Compound	Space group	Theory	Calculated bandgap energy [eV]
Ra2AlAmO5	P21	HSE06	2.60
B2Na5O13P3	P21, #4	HSE06	7.14